Crystal, Case, Method, Remark, ¹⁷⁷Hf isotropic hyperfine parameter a_iso [MHz], b(¹⁷⁷Hf) in A∥ = a + 2b [MHz]
monoclinic HfO₂, "point defect Coᵢ, charge +1, spin 1, about Ci symmetry, nucleus: Hf with 7 O at 2.04 to 2.24 Å, 3.79 Å from the atom with the most spin, mean of 2 alike", HSE06, hardly checked against measurements for such a metal; the isotropic part lacks core polarization, 0.47, 0.15